| Formula | Space group | Functional | Remark | Result |
|---|---|---|---|---|
| Zr4N2AsSb | P-6m2, #187 | SevenNet-l3i5 (machine-learned potential) | doubtful: it relaxed to a cell whose proportions differ from the given one's by over 8% | Voigt–Reuss–Hill shear modulus 49.04 GPa; isotropic Young's modulus in the Voigt–Reuss–Hill (VRH) scheme 133.9 GPa; elastic stiffness coefficient c11 223.1 GPa; elastic stiffness coefficient c12 123.1 GPa; elastic stiffness coefficient c13 144.3 GPa; elastic stiffness coefficient c33 229.7 GPa |
| CuCo4Zr | F-43m, #216 | SevenNet-l3i5 (machine-learned potential) | - | Voigt–Reuss–Hill shear modulus 38.77 GPa; isotropic Young's modulus in the Voigt–Reuss–Hill (VRH) scheme 107.5 GPa; elastic stiffness coefficient c11 211.4 GPa; elastic stiffness coefficient c12 131.8 GPa; elastic stiffness coefficient c44 38.11 GPa; Hill-averaged Poisson ratio 0.387 |
| FeSr2O2F2 | I4/mmm, #139 | MACE-MPA-0 (machine-learned potential) | - | Voigt–Reuss–Hill shear modulus 39.90 GPa; isotropic Young's modulus in the Voigt–Reuss–Hill (VRH) scheme 102.7 GPa; elastic stiffness coefficient c11 143.4 GPa; elastic stiffness coefficient c12 88.00 GPa; elastic stiffness coefficient c13 35.64 GPa; elastic stiffness coefficient c33 128.2 GPa |
| AgSeO3 | P2_1/m, #11 | MACE-MPA-0 (machine-learned potential) | - | Voigt–Reuss–Hill shear modulus 23.60 GPa; isotropic Young's modulus in the Voigt–Reuss–Hill (VRH) scheme 62.13 GPa; Hill-averaged Poisson ratio 0.316; speed of sound (longitudinal, polycrystalline) 3.914 km s⁻¹; vt (polycrystal) 2.029 km s⁻¹; elastic-constant Debye temperature TD 283.2 K |
| M'-lutetium tantalate | P2/c, #13 | PBEsol | - | Voigt–Reuss–Hill shear modulus 70.99 GPa; isotropic Young's modulus in the Voigt–Reuss–Hill (VRH) scheme 183.6 GPa; Hill-averaged Poisson ratio 0.293; speed of sound (longitudinal, polycrystalline) 4.965 km s⁻¹; vt (polycrystal) 2.684 km s⁻¹ |
| GaCu4Hf | F-43m, #216 | MACE-MPA-0 (machine-learned potential) | - | Voigt–Reuss–Hill shear modulus 37.80 GPa; isotropic Young's modulus in the Voigt–Reuss–Hill (VRH) scheme 103.1 GPa; elastic stiffness coefficient c11 157.0 GPa; elastic stiffness coefficient c12 110.9 GPa; elastic stiffness coefficient c44 52.72 GPa; Hill-averaged Poisson ratio 0.364 |
| Y6SbAs3Se2 | C2, #5 | PET-OMat-S (machine-learned potential) | - | Voigt–Reuss–Hill shear modulus 44.25 GPa; isotropic Young's modulus in the Voigt–Reuss–Hill (VRH) scheme 110.0 GPa; largest normal-mode wavenumber at the simulation cell's Brillouin-zone center 210.1 1/cm; Y3Sb2Se–Y3As2Se mixing energy (Immm endmembers as reference) 9.574 meV atom⁻¹; Hill-averaged Poisson ratio 0.243; speed of sound (longitudinal, polycrystalline) 4.796 km s⁻¹ |
| AlLa2SrN | P4/mmm, #123 | MACE-MPA-0 (machine-learned potential) | - | Voigt–Reuss–Hill shear modulus 35.76 GPa; isotropic Young's modulus in the Voigt–Reuss–Hill (VRH) scheme 89.04 GPa; elastic stiffness coefficient c11 101.9 GPa; elastic stiffness coefficient c12 49.78 GPa; elastic stiffness coefficient c13 27.95 GPa; elastic stiffness coefficient c33 109.7 GPa |
| AlB2N3 | Imm2, #44 | PBEsol | - | Voigt–Reuss–Hill shear modulus 216.7 GPa; isotropic Young's modulus in the Voigt–Reuss–Hill (VRH) scheme 524.5 GPa; Hill-averaged Poisson ratio 0.210; empirical Vickers hardness estimate 32.71 GPa; speed of sound (longitudinal, polycrystalline) 13.06 km s⁻¹ |
| Ni5Fe3 | P2/m, #10 | PET-OMat-S (machine-learned potential) | - | Voigt–Reuss–Hill shear modulus 79.40 GPa; isotropic Young's modulus in the Voigt–Reuss–Hill (VRH) scheme 205.1 GPa; largest normal-mode wavenumber at the simulation cell's Brillouin-zone center 281.6 1/cm; Hill-averaged Poisson ratio 0.292; speed of sound (longitudinal, polycrystalline) 5.600 km s⁻¹; vt (polycrystal) 3.037 km s⁻¹ |
| MgZr4InC2 | P-6m2 | PET-MAD-S 1.6 (machine-learned potential) | doubtful: the cell is unstable against strain in DFT | Voigt–Reuss–Hill shear modulus 54.47 GPa; isotropic Young's modulus in the Voigt–Reuss–Hill (VRH) scheme 135.5 GPa; elastic stiffness coefficient c11 199.1 GPa; elastic stiffness coefficient c12 50.33 GPa; elastic stiffness coefficient c13 39.86 GPa; elastic stiffness coefficient c33 144.6 GPa |
| Al4B2As3Sb3 | P3m1 | PET-OMat-S (machine-learned potential) | - | Voigt–Reuss–Hill shear modulus 27.18 GPa; isotropic Young's modulus in the Voigt–Reuss–Hill (VRH) scheme 71.01 GPa; elastic stiffness coefficient c11 85.69 GPa; elastic stiffness coefficient c12 40.90 GPa; elastic stiffness coefficient c13 41.90 GPa; elastic stiffness coefficient c33 142.5 GPa |
| K2ThSnSe4 | P2/m | PET-MAD-S 1.6+D3(BJ) (machine-learned potential) | - | Voigt–Reuss–Hill shear modulus 23.51 GPa; isotropic Young's modulus in the Voigt–Reuss–Hill (VRH) scheme 57.52 GPa; Hill-averaged Poisson ratio 0.224; speed of sound (longitudinal, polycrystalline) 3.614 km s⁻¹; vt (polycrystal) 2.156 km s⁻¹; elastic-constant Debye temperature TD 227.2 K |
| FeNbAs | F-43m, #216 | PET-OMat-S+D3(BJ) (machine-learned potential) | - | Voigt–Reuss–Hill shear modulus 112.8 GPa; isotropic Young's modulus in the Voigt–Reuss–Hill (VRH) scheme 285.8 GPa; elastic stiffness coefficient c11 373.1 GPa; elastic stiffness coefficient c12 120.3 GPa; elastic stiffness coefficient c44 104.5 GPa; Hill-averaged Poisson ratio 0.267 |
| ordered PrZnAl2Si0.5Ge0.5 | Amm2, #38 | PET-OMat-S (machine-learned potential) | - | Voigt–Reuss–Hill shear modulus 26.97 GPa; isotropic Young's modulus in the Voigt–Reuss–Hill (VRH) scheme 72.25 GPa; Hill-averaged Poisson ratio 0.340; speed of sound (longitudinal, polycrystalline) 4.579 km s⁻¹; vt (polycrystal) 2.257 km s⁻¹; elastic-constant Debye temperature TD 280.4 K |
| ThCaCs2Se4 | P2/m, #10 | PET-MAD-S 1.6+D3(BJ) (machine-learned potential) | - | Voigt–Reuss–Hill shear modulus 22.83 GPa; isotropic Young's modulus in the Voigt–Reuss–Hill (VRH) scheme 56.09 GPa; largest normal-mode wavenumber at the simulation cell's Brillouin-zone center 201.9 1/cm; Hill-averaged Poisson ratio 0.229; speed of sound (longitudinal, polycrystalline) 3.521 km s⁻¹; vt (polycrystal) 2.089 km s⁻¹ |